With r²SCAN+rVV10, we obtain for the etch step (*Si)SiH3 + HCl(g) → *SiH + SiH3Cl(g) (HCl breaking the last Si-Si back bond) on Si(111):H with one H per top Si (surface unit cell of 1.15 nm²) (remark: not checked against measurements) an initial-state adsorption energy E_ads (negative values indicate binding) of -0.13 eV, an energy change of reaction, separated reactants to products after desorption of -0.61 eV, an energy of the adsorbed products relative to the separated reactants, before desorption of -0.77 eV and a desorption energy of the gaseous reaction product of 0.16 eV. With r²SCAN+rVV10, we obtain for the etch step (*O)2HfF2 + HCl(g) → (*O)HfClF2···*OH (HCl adding across the Hf-O back bond; once the site has reacted with 1 HF; Hf in place of the reacting Si atom; the site also has a dative bond to *OH) on hydroxylated α-cristobalite SiO2(101) (4.9 OH/nm², single silanols) (1.63 nm² supercell) (remark: not checked against measurements) a binding energy of the reactant to the surface (negative if bound) of -0.46 eV, a reaction energy ΔEr (product relative to isolated reactants) of -0.61 eV and a reaction energy at the most favourable site found (product relative to separated reactants) of -0.74 eV.